As measured, InP (F-43m) has an ionisation energy of 5.75 eV.
Task: estimate the r2SCAN+rVV10 result for the (10-10) surface of wurtzite InP in P63mc.
Answer: ionization energy 5.35 eV

Task: estimate the HSE06+D3 result for hexagonal VW17Se36 in P-6m2.
Answer: computed band gap 0.00 eV

As measured, PbTiO3 (P4mm) has a Young's modulus of 81 GPa (298 K).
Task: estimate the r2SCAN result for PX-phase PbTiO3.
Answer: shear modulus 42 GPa and Young's modulus 105 GPa

Q: What does r2SCAN give for orthorhombic La2AuZn3 in Fmmm?
A: The computed band gap is 0.00 eV.

Q: What does RPBE give for the (110) surface of zinc-blende CdTe in F-43m (remark: relaxed again to a volume 9% larger than its try's)?
A: The adsorption energy of H by RPBE is 1.63 eV.

Task: estimate the r2SCAN+rVV10 result for hexagonal InTaSe2 in P-6m2.
Answer: surface energy of the lowest termination of the easiest face 0.31 J/m² and work function of the lowest termination of the easiest face 5.46 eV

Q: What does r2SCAN give for tetragonal Sc2Mo in P4/nmm (remark: the magnetic order is undecided)?
A: The net moment is 0.21 μB/atom.

Task: estimate the a hydrogen-like model (on r2SCAN+rVV10's band mass) result for the hydrogen interstitial in monoclinic Sb2AsS2 in C2/m (remark: a hydrogen-like estimate).
Answer: defect's deepest level, from the nearer band edge 0.00 eV and defect's donor level, below the conduction-band bottom 0.00 eV

Q: What does r2SCAN give for Y3Pt4Si4 in Immm?
A: The energy of formation is -1.22 eV/atom.

Q: What does r2SCAN+rVV10 give for the (301) surface plane of orthorhombic InSnBi in Pnma?
A: The work function is 4.09 eV.

Q: What does the study of adsorption in HSE06+D4 (starting from r2SCAN+rVV10's structures) give for the (112) surface plane of tetragonal ordered ZnTe0.5Se0.5 in P-4m2?
A: The adsorption energy of CO by HSE06+D4 is -0.40 eV.

Task: estimate the r2SCAN result for a dilute Zn dopant in monoclinic HfZr5N5 in C2/m.
Answer: heat of solution of Zn 2.65 eV, heat of solution of Zn at saturation 3.33 eV and change of volume by one atom of Zn 14.6 Å³

Task: estimate the r2SCAN result for hexagonal SmCu2Al in P63/mmc.
Answer: energy of formation -0.36 eV/atom

Q: What does BEEF-vdW give for orthorhombic Fe2CuGe2 in Pmma (compare: mixture)?
A: The formation energy in BEEF-vdW is -0.038 eV per atom, the spread of the formation energy over BEEF-vdW's ensemble is 0.091 eV per atom, the spread of the energy above the mixture of its competing phases is 50 meV per atom and the share of the ensemble in which it lies below the mixture of its competing phases is 48 %.

Q: What does r2SCAN give for hexagonal Ti16C8BiAs7 in P-6m2?
A: The energy of formation is -0.94 eV/atom.

Task: estimate the r2SCAN result for triclinic SrTi7Ta8C16 in P-1.
Answer: energy of formation -0.69 eV/atom